Calculated properties

Crystal  Space group  Theory  Mean electron effective mass [electron masses]
ordered Cd₀.₅Hg₀.₅Te₀.₅Se₀.₅  Cm, #8  mTASK  0.07